According to PBEsol0, Li₂Cu₆ZrTiTe₈ (space group F-43m) (remark: doubtful: it includes the strain energy of another functional's geometry) has a mixing energy relative to LiCu₃TiTe₄ and LiCu₃ZrTe₄ in the P-43m structure of 1.113 meV per atom.